Simulation summary

Be4SeO7 in R3 | r2SCAN meta-GGA (remark: doubtful: the cell and its end members may not have kept one structure) | excess enthalpy over a mechanical mixture of Pa-3 BeO2 and Pa-3 BeSe2 105.8 meV/atom
BeSeO in P213 | DFT (PBEsol) (remark: doubtful: the cell and its end members may not have kept one structure) | excess enthalpy over a mechanical mixture of Pa-3 BeO2 and Pa-3 BeSe2 161.7 meV/atom